DFT results

HSE06 predicts that a (010)-oriented Ti5Sb surface (Cmmm, orthorhombic) (thickness t = 19.5 Å) has an electron work function of 4.20 eV.
r2SCAN+SOC predicts that a Ga_In center (7-fold site) in Pt3In4 (R-3m, rhombohedral) (substituted fraction x = 1/16) (remark: doubtful: it includes the strain energy of another functional's geometry) has a substitution energy of -0.12 eV.
MACE-MPA-0 (machine-learned potential) predicts that Pb4CdTe5 (Immm) has a V/N of 34.0 A^3/atom.
vdW-DF-cx predicts that an In_Ag^× center (site 1 of 3) in Sr2Ag4In3Al (P-4m2, tetragonal) (30-atom simulation cell) has a density of states within about 0.4 eV of the Fermi energy of 0.477 states/eV per atom.
r2SCAN predicts that Ga8N7P (Cm) has an a of 10.66 Å, a unit cell dimension b of 6.523 Å and a cell length c of 7.777 Å.
PET-OMAD-S (machine-learned potential) predicts that a (010)-oriented Zr8CN2 surface (C2/m, monoclinic) (thickness t = 7.7 Å) has a surface energy γ of 1.79 J/m².
HSE06 gives a V_Cl^× center in PdFeCl4 (I-4, tetragonal) (24-atom simulation cell) (remark: doubtful: the result may owe much to the strain of another method's geometry) a calculated widest gap in the density of states around EF of 0.984 eV and a calculated HOMO-LUMO energy gap ΔEHL of 0.984 eV.
SCAN+rVV10 gives Cu3Au-type PtNi3 a density of states within about 0.4 eV of the Fermi energy of 1.111 states/eV per atom, a spin polarization near EF of -69.56 % and a maximum atom-resolved spin moment of 0.892 μ_B.